Calculations on a (100)-oriented tetragonal CaIr₂SiGe surface [I4mm, No. 107] (8.2 Å film) with PBEsol yield an E_surf of 1.85 J m-2.
With r2SCAN, we obtain for a neutral Hf vacancy (site 3 of 3) in Hf3ZrSb2As2 [P3m1] (32-atom cell, from the pure elements) a formation energy of 2.13 eV.
Calculations on Ca substituting for Ba (next to 3 Ba, 12 Mg and 1 Sr) in Ba3SrMg8 [P3m1] (1 in 9) with r²SCAN+SOC (remark: doubtful: it includes the strain energy of another functional's geometry) yield a substitutional energy of 0.03 eV.
Calculations on the Ru_Zn defect in wurtzite-derived zinc silicon nitride (12.5% Ru) with PBE0 yield a calculated largest spacing between adjacent energy levels near the Fermi level of 3.103 eV, a calculated energy gap between occupied and unoccupied states of 3.103 eV, a net spin magnetization integrated over the cell of 2 μB and a maximum spin magnetic moment on a single atom of 1.264 μB.
With HSE06, we obtain for a (100)-oriented tetragonal YSc₄N₅ surface [I4/m, No. 87] (3.6 Å film) a calculated minimum direct energy gap of 1.895 eV.
Calculations on the (001) surface of AgBO2 [C2/c] (11.4 Å film) with HSE03 yield a calculated minimum direct energy gap of 3.179 eV.
With PBEsol, we obtain for the Au_Pt defect (site 1 of 3) in rhombohedral Yb₃Pt₄ [R3̄, No. 148] (1 in 16) a substitutional energy of 0.27 eV.
Calculations on the neutral V_Ca defect in rhombohedral CaGeO₃ (calcium metagermanate) [R3̄, No. 148] (40-atom cell, from the pure elements) with PBEsol yield a formation energy of 8.79 eV.